Computed values

PBEsol gives a (010) film of Y2CuTe (about 11 Å thick (on the ordered crystal's own axes), with Se for the outermost Te) a work function of 3.31 eV.
r²SCAN predicts that the (100) Au3SnSb2 surface (I4/mmm) (6.0 Å thick layer) has a calculated band gap of 0.00 eV.
SOGGA11 predicts that Mg4BiSbP2O12 (Amm2) has a hole mass (harmonic mean over directions) of 4.822 m_e and an energy of mixing from Mg2BiPO6 and Mg2SbPO6 in the Cmcm structure of -0.829 meV/atom.
mTASK predicts that the (100) SrBe2P2 surface (I4/mmm) (9.1 Å thick layer) has an ionization potential of 3.77 eV.
LDA gives the (101) Rh2NiAl3 surface (P4/mmm) (11.2 Å thick layer) a work function of 4.07 eV.
PBEsol gives the (11-20) Be2Hf surface (P6/mmm) (9.4 Å thick layer) a surface energy of 2.76 J/m².
PET-OMat-S (machine-learned potential) gives Mg3Ga2Al (Ibam) a shear modulus (Hill average) of 18.26 GPa, a Young's modulus (Hill average) of 48.75 GPa, a Poisson's ratio (Hill average) of 0.335, a longitudinal speed of sound in a polycrystal of 4.743 km/s, a transverse speed of sound in a polycrystal of 2.363 km/s and an elastic Debye temperature of 289.6 K.
PET-OMat-S (machine-learned potential) gives Y7LuAsP3Te4 (C2/m) (two widely spaced dopants) (remark: doubtful: the cell, or its vacuum, may be too small for this result) an interaction energy of the pair (negative for attraction) of 0.015 eV.
r²SCAN predicts that a Cr_Mo center in Mo3Al2C (P4132) (1/12 substitution) (remark: doubtful: it includes the strain energy of another functional's geometry) has a substitution energy of 0.09 eV.
PBEsol gives ZrTiV3Ir (R3m) a bulk modulus of 196 GPa.
HSE06 predicts that the (100) Cd2ZnS3 surface (Pmn21) (8.0 Å thick layer) has a calculated smallest direct gap of 2.883 eV.
r²SCAN+SOC gives Pb substituting for Ti (site 2 of 2) in HfZrTi2N4 (P4mm) (1 in 8) a substitution energy of 7.86 eV.